First-principles data

Task: estimate the r2SCAN meta-GGA result for the (110) surface of BaSrZrNbO6 in F-43m.
Answer: surface formation energy 1.35 J/m2

Q: What does r2SCAN meta-GGA give for the orthorhombic perovskite GaLaO3(0 0 1) surface?
A: The surface formation energy is 1.35 J/m2.

Task: estimate the r2SCAN+U result for the CaCrF7Ra(1 2 -1) surface in No. 14 (treated as non-magnetic).
Answer: surface formation energy 0.40 J/m2

Task: estimate the r2SCAN meta-GGA result for the Cd4Te5Zn(1 2 1) surface in No. 82.
Answer: surface formation energy 0.39 J/m2

Task: estimate the r2SCAN meta-GGA result for the Cu2HgS3SeSi(0 0 1) surface in No. 8 (remark: may be polar).
Answer: surface formation energy 0.86 J/m2

Task: estimate the r2SCAN meta-GGA result for the AuMg2Sr(1 3 0) surface in No. 63.
Answer: surface formation energy 0.69 J/m2

Q: What does r2SCAN+rVV10 give for the GePtSr(2 1 0) surface in No. 198?
A: The surface formation energy is 1.21 J/m2.

Q: What does r2SCAN meta-GGA give for the GaNi2(10-10) surface in No. 194 (treated as non-magnetic)?
A: The surface formation energy is 1.98 J/m2.

Q: What does DFT (PBEsol) give for the Bi2MnSc6(11-20) surface in No. 189 (treated as non-magnetic)?
A: The surface formation energy is 1.10 J/m2.

Q: What does r2SCAN meta-GGA give for the B2NbTa2(1 0 0) surface in No. 127?
A: The surface formation energy is 3.41 J/m2.

Task: estimate the r2SCAN meta-GGA result for the (10-1) surface of Zr2TaC2 in C2/c.
Answer: surface formation energy 1.99 J/m2

Task: estimate the r2SCAN+rVV10 result for the BaS3Sn2(1 0 1) surface in No. 11.
Answer: surface formation energy 0.46 J/m2

Task: estimate the r2SCAN meta-GGA result for the KNbS5(1 0 1) surface in No. 14.
Answer: surface formation energy 0.17 J/m2

Q: What does r2SCAN+rVV10 give for the Ba4Bi5Sn2(1 0 1) surface in No. 10 (remark: perhaps lowered by a distortion)?
A: The surface formation energy is 0.50 J/m2.

Task: estimate the r2SCAN meta-GGA result for the A15 Mo3Os(3 1 0) surface.
Answer: surface formation energy 3.18 J/m2

Q: What does r2SCAN meta-GGA give for the AlC2Ti4(1 3 0) surface in No. 63?
A: The surface formation energy is 1.99 J/m2.

Q: What does r2SCAN meta-GGA give for the AgCsO(1 0 1) surface in No. 139?
A: The surface formation energy is 0.29 J/m2.

Task: estimate the r2SCAN meta-GGA result for the CoFeSi(0 1 2) surface in No. 62.
Answer: surface formation energy 1.90 J/m2

Q: What does r2SCAN meta-GGA give for the MnSi2Sm(0 1 0) surface in No. 63?
A: The surface formation energy is 1.33 J/m2.

Task: estimate the r2SCAN meta-GGA result for the O9Ti3Y2(0 0 1) surface in No. 62.
Answer: surface formation energy 1.26 J/m2

Task: estimate the r2SCAN meta-GGA result for the (210) surface of AgSbTe in Pnma.
Answer: surface formation energy 0.32 J/m2

Task: estimate the r2SCAN+rVV10 result for the O3RhTm(0 0 1) surface in No. 62.
Answer: surface formation energy 2.26 J/m2

Q: What does r2SCAN meta-GGA give for the PRhSr(1 1 0) surface in No. 198?
A: The surface formation energy is 1.12 J/m2.

Task: estimate the r2SCAN+rVV10 result for the AsSb2Te(10-17) surface in No. 166 (remark: perhaps lowered by a distortion).
Answer: surface formation energy 0.33 J/m2

Q: What does r2SCAN meta-GGA give for the Cd3MgS4(2 1 0) surface in No. 31?
A: The surface formation energy is 0.47 J/m2.

Q: What does r2SCAN meta-GGA give for the N2Sc2Zr(0 1 1) surface in No. 71?
A: The surface formation energy is 1.65 J/m2.

Task: estimate the r2SCAN meta-GGA result for the La2MgNi9(0001) surface in No. 160.
Answer: surface formation energy 1.48 J/m2

Task: estimate the r2SCAN meta-GGA result for the AgNiY4(1 1 0) surface in No. 216 (treated as non-magnetic).
Answer: surface formation energy 1.19 J/m2

Task: estimate the r2SCAN meta-GGA result for the Ag2PrSi2(1 1 0) surface in No. 139.
Answer: surface formation energy 1.32 J/m2

Task: estimate the r2SCAN meta-GGA result for the (102) surface of Ga2SbAs in I-42d.
Answer: surface formation energy 0.62 J/m2

Task: estimate the r2SCAN meta-GGA result for the (0001) surface of TlMo6O17 in P-3m1.
Answer: surface formation energy 0.21 J/m2

Q: What does r2SCAN meta-GGA give for the C40 NbSi2(0001) surface in No. 180?
A: The surface formation energy is 2.39 J/m2.